Simulation summary

formula; system; functional; remark; result
O-precovered W(110) (θ = 0.5 ML, threefold hollows, 2×1 structure); "reaction MoCl5 → MoCl4* + Cl* at a full inhibitor layer of butanethiol (bound by BuSH → C4H9S* + ½ H2; 5.3 per nm²), 1.70 nm² supercell"; optB88-vdW//r²SCAN+rVV10; "not checked against measurements; a higher saddle may lie on the way; an inhibitor lifts off the surface, over an unknown barrier; an unconfirmed saddle; includes a rearrangement of the surface; the inhibitors move aside, over an unknown barrier"; apparent barrier (transition state vs. separated reactants) 0.90 eV
bare (111) face of copper; "reaction Ru(EtCp)2 → Ru(EtCp)* + EtCp* (Ru(EtCp)2 = bis(ethylcyclopentadienyl)ruthenium) at a full inhibitor layer of butyltrihydroxysilane (bound by Si(nBu)(OH)3 → SiC4H11O3* + ½ H2; 5.4 per nm²), less one molecule per cell,, 1.48 nm² supercell"; rev-vdW-DF2//r²SCAN+rVV10; "not checked against measurements; a surface atom is drawn up, over an unknown barrier; from a constrained structure, not a true saddle; the inhibitors move aside, over an unknown barrier; the reference layer relaxed to a lower form"; "apparent barrier (transition state vs. separated reactants) 3.61 eV; activation energy from the adsorbed state 4.09 eV"